DFT results

Task: estimate the r2SCAN with semicore states result for an In atom (bonded to 5 O at 2.08 to 2.18 Å) in glassy In2O3 (defect-free, melt-quenched sample 2) (remark: such values missed their lab check, which had only other elements; a learned potential made the glass).
Answer: C_Q(¹¹⁵In) 301 MHz

Q: What does r2SCAN on HSE06 geometries give for B at the Si position (B_{Si}) in quartz (SiO2) (P3221) (charge +1, spin 1, about C2 symmetry, nucleus: O with 2 Si at 1.59 to 1.63 Å, 2.61 Å from the atom with the most spin, mean of 2 alike) (remark: a lower, rearranged state exists; HSE06, which gave the structure, may spread the hole too far; in a test radical the isotropic part was over 25% off the all-electron value)?
A: The ¹⁷O isotropic hyperfine coupling constant is -3.96 MHz and the ¹⁷O anisotropic hfi parameter (A∥ − a)/2 is -5.77 MHz.

Task: estimate the ωB97M-V/C-PCM//B3LYP-D4 result for acid hydrolysis of the Mo–O bond in the MoO3 cluster model MoO2(OH)-OMoO2OH by aqueous H3O⁺ (explicit solvation by 3 extra waters, 1 molar etchant, hydrolytic mechanism) (remark: this method missed its lab check; in ωB97M-V/SMD it lies below a neighboring minimum, so is no barrier from that side; probably too high, as the hydronium must stay beside the bond; includes the metal's uptake of water; the metal may hold too few waters; forms with a further bridge, which can be much lower, were left out).
Answer: ΔG(separated reactants → TS) at 25 °C for Mo–O rupture 56.5 kJ/mol

Q: What does ωB97X-D3(BJ) give for SiH3N(CH3)2 + SiH2 → CH3N(CH3)SiH2SiH3 (insertion, gas phase)?
A: The Si–H distance in the product (broken bond) is 3.15 Å, the Mayer bond order between the formerly bonded Si and H atoms in the product is 0.00, the Si-Si distance (new bond in the product) is 2.33 Å, the Si-Si Mayer bond order (new bond in the product) is 0.94, the Si–H internuclear separation for the product's new bond is 1.49 Å and the BO_Mayer(Si–H) of the new bond in the product is 0.95.

Q: What does optB88-vdW//rev-vdW-DF2 give for the reaction Co(acac)2* + H* → Co(acac)* + Hacac* on Si-terminated CoSi2(111) (Hacac: acetylacetone (enol), acac: acetylacetonate) (remark: this method puts whole depositions too far uphill)?
A: The surface reaction energy ΔE, each adsorbate in its own cell is -0.25 eV.

Task: estimate the optB88-vdW//rev-vdW-DF2 result for adsorbed H atoms on the Si-terminated IrSi(011) facet (b < a < c setting) (supercell area of 1.57 nm²) (remark: not checked against measurements; at best metastable in rev-vdW-DF2).
Answer: E_form per adsorbate (mean, 20.3 nm⁻², H2(g) reference) -0.16 eV, E_form per adsorbate (mean, 22.9 nm⁻², H2(g) reference) -0.07 eV and E_form per adsorbate (mean, 23.5 nm⁻², H2(g) reference) -0.04 eV

Q: What does ωB97M-V//ωB97X-D3(BJ) give for the gas-phase dissociative ionization e⁻ + Fe(C4H6)(CO) → Fe(CO) + 1,3-C4H6⁺ + 2 e⁻ (ligand: butadiene) (remark: not checked against measurements; spin-contaminated; a ground state's spin is unsure)?
A: The thermochemical onset at 0 K is 11.09 eV.

Q: What does RPBE give for a lone Rh adatom on Rh(111) strained biaxially by −3% (remark: the same calculation in r2SCAN+rVV10 missed its lab check on metal adatoms)?
A: The adatom adsorption energy, E_ads = E(slab+atom) − E(slab) − E(atom) is -3.666 eV.

Q: What does RPBE//rev-vdW-DF2 give for the reaction Al(C2H5)2(Cp)* → Al(C2H5)2* + (Cp)* on Al-terminated Al3Ta(110)?
A: The apparent activation energy relative to the gas-phase reactant is 0.47 eV.

Q: What does rev-vdW-DF2//r2SCAN+rVV10 give for methoxo(methyl)bis(methylcyclopentadienyl)hafnium adsorbed on a full inhibitor layer of acetylacetone (enol) (bound by Hacac → C5H7O2* + ½ H2; 2.7 per nm²), less one molecule per cell, on bare copper(111) (surface cell area 1.48 nm²) (remark: not checked against measurements)?
A: The non-dissociative adsorption energy (negative if bound) is -0.97 eV.

Q: What does PBEsol give for vacancy-compensated Co-doped Pca2₁ ZrO2, Co on 3.12% of cation sites and vacancies on 1.56% of O sites (cell and ions relaxed to zero stress, single Zr31CoO63 SQS cell, single-domain state, 1 along the long axis, 3 along P measured from the fluorite phase) (remark: not checked against measurements)?
A: The elastic stiffness constant C44 is 75 GPa, the elastic stiffness constant C55 is 73 GPa and the elastic stiffness constant C66 is 109 GPa.

Q: What does harmonic transition-state theory on r2SCAN+rVV10//rev-vdW-DF2 give for the reaction CHOH* → CH* + OH* on Si-terminated tetragonal MoSi2(112) (remark: the same calculation in rev-vdW-DF2 missed its lab check on barriers; the surface itself rearranges)?
A: The log10 of the rate constant of the forward reaction in s⁻¹ at 200 °C is 6.6, the log10 of the rate constant of the forward reaction in s⁻¹ at 300 °C is 7.7, the log10 of the rate constant of the forward reaction in s⁻¹ at 400 °C is 8.4 and the common logarithm of the rate constant of the back reaction in s⁻¹ per site, at 300 °C and unit coverages is -11.2.

Task: estimate the PBEsol result for polar orthorhombic (Pca21) ZrO2 with Sr on 3.12% of the cation sites and compensating vacancies on 1.56% of the O sites (clamped to the polar phase's (001) plane at -3% biaxial strain, in its own lowest orientation, one quasi-random Zr31SrO63 cell) (remark: not checked against measurements).
Answer: shortest axis of the pseudocubic unit cell 4.904 Å, intermediate pseudocubic lattice constant 5.109 Å and longest pseudocubic lattice constant 5.327 Å

Q: What does RPBE give for As substituting for Si at the coincidence interface of C54 TiSi2(001) with Ti-terminated TiN(111) (one solute atom per 1.38 nm², matched at 7:19 surface cells, rotated by 4.2°, TiN strained by -3.1% and -3.6%, with a the shortest axis and c the longest) (remark: not checked against measurements; an idealized interface, with no sites tried inside the TiN; the host has moments that may be an artifact; the interface was relaxed in a higher electronic state)?
A: The solute segregation energy to the energetically preferred site from a substitutional site in bulk TiSi2 (negative if bound) is -0.38 eV.

Task: estimate the B3LYP-D4/C-PCM result for the second transition state in the aqueous cleavage of the Si-O bond of SiF3-OSiH3 (a cluster model of SiO2) by HF with acetic acid (3 further explicit waters, etchant at 1 mol/L, its parts already together, associative path; at this point: Si-O forms and 2 H transfers).
Answer: interatomic distance r(Si-O) for the bond to the departing group 1.741 Å, imaginary frequency magnitude 731 cm^-1, r(Si–O, forming) 2.207 Å and angle between the forming bond and the leaving-group bond 83 °

Task: estimate the PBEsol on r2SCAN+rVV10 geometries result for rutile-type TiO2 with 1 Ge substituted for Ti per 8 formula units (P1 structure, (101) film constrained to the SnO2 lattice, directions refer to the ideal rutile unit cell) (remark: not checked against measurements).
Answer: a-axis Born effective charge averaged over the O atoms -2.54 e, mean Born charge of oxygen in the b direction -2.56 e and mean cc component of the Born effective charge tensor of O -3.41 e

Q: What does r²SCAN give for filled β-Mn-type Mo3Ni2N (at the r2SCAN equilibrium geometry)?
A: The ρ₀ × λ, isotropic constant electron mean free path is 40.7 ×10⁻¹⁶ Ω m².

Q: What does r2SCAN-D4//ωB97X-D3(BJ) give for dissociative electron attachment to gas-phase MoOCl4 yielding MoOCl3⁻ + Cl (remark: not checked against measurements)?
A: The thermochemical onset at 0 K is -0.48 eV.

Task: estimate the rev-vdW-DF2//r2SCAN+rVV10 result for the reaction MoCl5 → MoCl4* + Cl* at a full inhibitor layer of acetic acid (bound by AcOH + OH* → C2H3O2* + H2O; 5.4 per nm²), less one molecule per cell, on amorphous Al2O3 with 7.2 OH per 100 Å² of surface (surface cell area 1.11 nm²) (remark: not checked against measurements; a structure isn't fully relaxed; from a constrained structure, not a true saddle; one patch of a glass that a learned potential made; the reference layer relaxed to a lower form; the slab has a lower form).
Answer: transition-state energy relative to the separated reactants 1.56 eV, activation barrier relative to the adsorbed state 2.59 eV and shift of the transition-state energy by the inhibitor, inhibited less uninhibited surface, each at its best site 2.97 eV

Task: estimate the r²SCAN result for a H interstitial (H_{i}) in wurtzite AlN (P63mc) (spin magnetic moments of 0 and 1 μB in charge states +1 and 0, respectively, metastable in charge state 0) (remark: one charge is never the lowest (negative U); from an extrapolated curve; such barriers missed their lab check, and real ones can be far lower).
Answer: height of the crossing point above the initial-state minimum in the configuration coordinate diagram, electron capture at q = +1 0.16 eV, non-radiative electron-capture barrier by Marcus theory, starting from charge state +1 0.18 eV and hole capture barrier from Marcus theory (initial charge state 0) 1.21 eV

Task: estimate the ωB97X-D3(BJ) result for gaseous PdCp(allyl) (name: (allyl)(cyclopentadienyl)palladium).
Answer: ZPE correction 4.233 eV

Task: estimate the HSE06 (partly with r2SCAN force constants) + T-matrix and Boltzmann transport result for Sc at the Mg position (Sc_{Mg}) in cubic MgO (Fm-3m) (defects of charge +1 at 1×10²⁰ cm⁻³, 300 K, single-mode relaxation time approximation, no scattering by free electrons or holes) (remark: the same calculation in r2SCAN missed its lab check on dopants that give free carriers; the defect's scattering is probably a little low).
Answer: phonon frequency f_50 at 50% of the accumulated κph 6.0 THz and MFP below which phonons contribute 50% of the lattice thermal conductivity 40 nm

Q: What does r2SCAN + T-matrix and Boltzmann transport give for P at the Be position (P_{Be}) in bromellite (BeO) (charge state +3, free-carrier scattering neglected, defect concentration 1 × 10²⁰ cm⁻³, directionally averaged) (remark: this method missed its lab check on dopants that give free carriers; the defect's scattering is probably a little low)?
A: The lattice thermal conductivity κL at 300 K for a boundary mean free path of 20 nm is 36.7 W/(m K), the lattice thermal conductivity κL at 300 K for a boundary mean free path of 100 nm is 69.1 W/(m K) and the lattice thermal conductivity κL at 300 K for a boundary mean free path of 1000 nm is 109 W/(m K).

Task: estimate the HSE06 + transition-state theory with a kT/h prefactor result for non-defect Ga-O bond near the interface of a-InGa3Zn2O8 covered by a-HfO2 (1.6 Å into the amorphous InGa3Zn2O8 from interface 2, total charge 0, reaction: among the atoms of Ga-O + H2, a step that breaks Ga-O, In-O, In-O, Hf-O, Hf-H and H-H and forms In-H, O-Hf and O-H) (remark: one path at one site in one model; a more direct path may be much lower; the reactants have a lower arrangement; not checked against measurements).
Answer: log10 kf (kf in s⁻¹, ZPE-corrected) at 125 °C 0.1 and log10 kf (kf in s⁻¹, ZPE-corrected) at 400 °C 5.6

Q: What does HSE06 give for F on O's site in hexagonal La2O3 (P-3m1) (in its lowest form at each charge) (remark: its two charges lie on unlike sites or axes; not checked against measurements)?
A: The transition level ε(+/−) measured from the VBM is 5.04 eV, the rate of change with pressure of ET − EV for the (+1/-1) level is 15 meV/GPa and the ∂(E_CBM − ε(+1/-1))/∂P is -10 meV/GPa.

Q: What does PBE0-D3(BJ)//ωB97X-D3(BJ) give for the Cu(NH2) + NH2 dissociation channel of the isolated Cu(NH2)2 molecule (remark: not checked against measurements; the double hybrid and the other functionals disagree)?
A: The energy required to break the bond at T = 0 K is 2.80 eV.

Task: estimate the transition-state theory on optB88-vdW//r2SCAN+rVV10 result for the reaction N-[C2H6ClSi]* + HfCl4 → N-HfCl3* + [C2H6ClSi]Cl at a full inhibitor layer of dichlorodimethylsilane (bound by SiMe2Cl2 + H* → SiC2H6Cl* + HCl; 2.6 per nm²), less one molecule per cell, on amorphous Si3N4 with 4.3 NH2 and 4.3 NH per nm² (1.16 nm² cell, gas at 10 Pa) (remark: not checked against measurements; an unconfirmed saddle; its edge-sharing tetrahedra may be unusually reactive; one patch of a glass that a learned potential made; the slab has a lower form; with estimated vibrations).
Answer: log₁₀ of the net reaction rate per surface site (s⁻¹) at 150 °C, side reactions ignored -28.3, log₁₀ of the net reaction rate per surface site (s⁻¹) at 250 °C, side reactions ignored -20.4 and log₁₀ of the net reaction rate per surface site (s⁻¹) at 350 °C, side reactions ignored -16.5

Q: What does RPBE give for a H interstitial (H_{i}) in cubic W (Im-3m) (remark: not checked against measurements)?
A: The formation energy relative to the most stable H site is 0.00 eV.

Q: What does PBE0-D3(BJ) give for the gas-phase reaction SeEt2 + H2O → SeEt(OH) + C2H6 (remark: not checked against measurements; the barrier from the reactants' complex may be much higher)?
A: The ΔH‡ (298 K), one step, relative to separated reactants is 338.7 kJ/mol and the entropic term ΔS‡ of the one-step barrier at 298 K and 1 bar, measured from separated reactants is -137 J/(mol K).

Q: What does r²SCAN give for an In atom (with a share of the trapped electrons; neighbours O at 2.06, 2.13, 2.23 and 2.27 Å; nearest metal In at 2.71 Å; 2.03 Å from the defect) at an O vacancy holding one H (charge -1; as H on metal; the missing O was bonded to 2 In and 1 Ga; nearest metals In at 2.0 Å, In at 2.0 Å, In at 3.4 Å, In at 3.4 Å and In at 3.5 Å) in amorphous indium-gallium oxide (3:1 In:Ga) (remark: a learned potential made the glass; metals trap two of the electrons, and in HSE06 such forms are almost never as stable as charge +1)?
A: The increase in s-electron count within the atomic sphere relative to the same atom without the defect is 0.07.

Q: What does r²SCAN give for a Si vacancy near the interface of SiO2 on 4H-SiC(11-20) (3.8 Å into the 4H-SiC from interface 2, at a site bonded to 4 C) (remark: one site in one model; shallow levels aren't counted; the defect moves or rebonds away from this site)?
A: The stable charge state q at EF = EV (4H-SiC) is 2 e and the stable charge state for EF at the 4H-SiC conduction band minimum is -3 e.

Q: What does HSE06 on r2SCAN geometries give for an O atom (bonded to 1 In and 2 Zn; 3.76 Å from the defect) at an O vacancy (charge +2; the missing O was bonded to 2 In, 1 Ga and 1 Zn; nearest metals Zn at 2.0 Å, In at 2.4 Å, Ga at 2.6 Å, In at 2.8 Å and Zn at 3.2 Å) in amorphous InGaZnO4 cooled from the melt at 3 K/ps (remark: such values missed their lab check; a learned potential made the glass)?
A: The NQCC C_Q for ¹⁷O is 4.37 MHz.